Calculated properties

Q: What does GAM give for rhombohedral ScCoH6 [R-3m, #166]?
A: The formation enthalpy is 0.15 eV per atom.

Task: estimate the PBEsol result for rhombohedral Ga3AlAs2Sb2 [R3m, #160].
Answer: formation enthalpy -0.19 eV per atom

Q: What does r2SCAN+SOC give for cubic Cu5Ag [F-43m, #216]?
A: The formation enthalpy is 0.13 eV per atom.

Q: What does PBEsol+SOC give for orthorhombic ordered ZrIn0.5Al0.5 [Cmmm, #65] (remark: doubtful: it includes the strain energy of another functional's geometry)?
A: The formation enthalpy is -0.40 eV per atom.

Q: What does WC give for tetragonal Ti2PtRhCu2Al2 [P-4m2, #115] (remark: doubtful: it includes the strain energy of another functional's geometry)?
A: The formation enthalpy is -0.68 eV per atom.

Q: What does LDA give for Zn2SSe [I-42d]?
A: The formation enthalpy is -0.72 eV per atom.

Q: What does r2SCAN+D3(BJ) give for B19 WIr [Pmma, #51]?
A: The formation enthalpy is -0.30 eV per atom.

Q: What does PBEsol give for orthorhombic RuRhAl [Cmcm, #63]?
A: The formation enthalpy is -0.22 eV per atom.

Q: What does PBEsol+D3(BJ) give for BSF [Amm2]?
A: The formation enthalpy is -1.44 eV per atom.

Task: estimate the HSE06 result for tetragonal Cs2CaCl4 [I4/mmm, #139] (remark: doubtful: it includes the strain energy of another functional's geometry).
Answer: formation enthalpy -2.33 eV per atom

Q: What does r2SCAN+rVV10 give for CoBiSe [Pmn21]?
A: The formation enthalpy is -0.18 eV per atom.

Q: What does HSE06 give for Ta3W2Ti [P3m1] (remark: doubtful: it includes the strain energy of another functional's geometry)?
A: The formation enthalpy is 0.01 eV per atom.

Task: estimate the SCAN+rVV10 result for RuO2 [P42/mnm].
Answer: formation enthalpy -1.29 eV per atom
In the lab, it shows a formation enthalpy of -305 kJ/mol, or -1.054 eV/atom (tetragonal, 298 K).

Task: estimate the rev-vdW-DF2 result for trigonal Ti3TaSn2 [P-3m1, #164] (remark: doubtful: it includes the strain energy of another functional's geometry).
Answer: formation enthalpy -0.20 eV per atom

Task: estimate the PBEsol result for monoclinic SnPbSi2O8 [C2/m, #12].
Answer: formation enthalpy -1.87 eV per atom

Task: estimate the r2SCAN+D3(BJ) result for trigonal ZrPt2SSe5 [P3m1, #156].
Answer: formation enthalpy -0.82 eV per atom

Q: What does MACE-MPA-0 (machine-learned potential) give for orthorhombic K2GeClBr3 [Immm, #71]?
A: The formation enthalpy is -1.43 eV per atom.

Task: estimate the HSE06 result for Sn3Te [P4/mmm] (remark: doubtful: it includes the strain energy of another functional's geometry).
Answer: formation enthalpy -0.03 eV per atom

Task: estimate the r2SCAN result for tetragonal AgGa3As2Se2 [P-4m2, #115].
Answer: formation enthalpy -0.48 eV per atom

Q: What does PBEsol give for rhombohedral ZnSnCl6 [R-3, #148]?
A: The formation enthalpy is -0.99 eV per atom.

Task: estimate the PBEsol result for rhombohedral Cu5Ge [R32, #155].
Answer: formation enthalpy -0.03 eV per atom

Q: What does SCAN give for trigonal In5AlP3As3 [P3m1, #156] (remark: doubtful: it includes the strain energy of another functional's geometry)?
A: The formation enthalpy is -0.36 eV per atom.

Q: What does PBEsol give for SrTiPt2Al [I-4m2]?
A: The formation enthalpy is -0.85 eV per atom.

Q: What does PET-OMat-S (machine-learned potential) give for tetragonal InGa2AlP4 [I-4, #82]?
A: The formation enthalpy is -0.42 eV per atom.